single Sr atom on free-standing ML 1H-TaS₂ with one empty S column, where it lands by rev-vdW-DF2 (remark: the same calculation in r2SCAN+rVV10 missed its lab check) -> distance from the sheet's mid-plane 2.89 Å
Ni(acac)2/hydroxylated α-Al₂O₃(0001), bridging OH density 15.3 nm⁻², coverage 0.73 per nm², intact by r2SCAN+rVV10 -> shortest hydrogen bond (O-H···O, from the surface's H to the acceptor) 2.01 Å, largest change in Ni-O bond length on adsorption 0.013 Å
gas-phase dissociative electron attachment e⁻ + MoMe3 → MoMe2⁻ + CH3 by PBE0-D3(BJ)//ωB97X-D3(BJ) (remark: not checked against measurements; a ground state's spin is unsure) -> thermochemical threshold energy at 0 K 1.98 eV
La on Ru's site in a stack of amorphous HfO2 between Ru(0001) electrodes, 1.0 Å from the electrode's outer plane at interface 1, at a site bonded to 1 Hf + 9 Ru, 10.5×10¹³ per cm² by LAK (remark: one site in one model; the defect moves or rebonds away from this site) -> Bader charge of the La atom 1.49 e
SiF₂N(CH₃)₂* dissociation to N(CH₃)₂* and SiF₂* on the silicon-terminated hexagonal MoSi₂(101̄1) surface by rev-vdW-DF2 (remark: not checked against measurements) -> reaction energy (each species adsorbed separately) 0.09 eV
Pb₂ZrTiO₆ (PZT 50/50) in R3m, #160, sodium at the lead position (NaPb), on the 3a site with 9 O neighbours at a mean 2.77 Å by DD-RSH-CAM (remark: this charge state isn't settled) -> distance from the Na atom to its nearest neighbour, O (charge +3) 2.47 Å, displacement of the Na atom from the lattice site (charge +3) 0.16 Å, distance from the Na atom to its nearest neighbour, O (charge +2) 2.37 Å, displacement of the Na atom from the lattice site (charge +2) 0.46 Å, distance from the Na atom to its nearest neighbour, O (charge -1) 2.43 Å, displacement of the Na atom from the lattice site (charge -1) 0.05 Å
gas-phase reaction SiH2F2 → SiF2 + H2 by r2SCAN+rVV10//PBE0-D3(BJ) (remark: not checked against measurements) -> reaction enthalpy at 298 K 155.1 kJ/mol
Ti3O in P-31c, r2SCAN structure by LAK -> mean Fermi velocity 1.67 ×10⁵ m/s